DFT results

DFT-LDA run on Mn3Co4Ge2 [P-3m1, no. 164] (remark: doubtful: it includes the strain energy of another functional's geometry) finished: energy of formation = -0.11 eV/atom
PET-OMat-S (machine-learned potential) run on SrCa2Au [P4mm] (remark: without LO-TO splitting) finished: top optical phonon = 155 cm-1
DFT (PBEsol) run on Sr2PtH4 [I4/mmm, no. 139], (001) in-plane biaxial strain of +2% finished: volume = 14.5 Å³/atom
PET-OMat-S (machine-learned potential) run on BaAg2Sn3 [P6/mmm, no. 191] finished: volume = 27.8 Å³/atom
r2SCAN meta-GGA run on Nb6MoW2Pt3 [Immm, no. 71] finished: theoretical band gap = 0.00 eV
SevenNet-0 (machine-learned potential) run on ordered Sn0.5Ge1.5C [Cm, no. 8] (remark: doubtful: it relaxed to a cell whose proportions differ from the given one's by over 8%) finished: volume = 17.5 Å³/atom
SevenNet-0 (machine-learned potential) run on RbIn2TlSe4 [P-6m2], -1% biaxial strain in the (10-10) plane finished: volume = 28.9 Å³/atom
r2SCAN+D3(BJ)+SOC run on Hg2Ag3 [C2/m, no. 12] (remark: doubtful: it includes the strain energy of another functional's geometry) finished: energy of formation = 0.00 eV/atom
r2SCAN meta-GGA run on K2ScBO4 [I-4, no. 82] finished: theoretical smallest direct gap = 4.599 eV
r2SCAN meta-GGA run on LiCuZnSnS2Se2 [P1, no. 1] finished: mean distance from Li to its 4 nearest neighbours = 2.452 Å
WC run on BaAlCu2 [R3m, no. 160] finished: density of states within about 0.2 eV of the Fermi level = 0.718 states/eV per atom, mean Fermi velocity = 4.500 10⁵ m/s
DFT-LDA run on MgGePN [I2_12_12_1, no. 24] finished: bulk modulus = 95 GPa